With r2SCAN+U+rVV10 shifted to the HSE06 gap, we obtain for Hg3MnO2F6 (P-3m1, no. 164) a long-wavelength refractive index of 1.85, a high-frequency dielectric constant of 3.41, an index of refraction at 589 nm of 1.90, a long-wavelength birefringence of 0.154, a birefringence at a wavelength of 589 nm of 0.169 and a V_d of 22.
With r2SCAN shifted to the HSE06 gap + SOC, we obtain for CsCaICl2 (P4/mmm) a long-wavelength refractive index of 1.72, a high-frequency dielectric constant of 2.97, an index of refraction at 589 nm of 1.75, a long-wavelength birefringence of 0.023, a birefringence at a wavelength of 589 nm of 0.028 and a V_d of 36.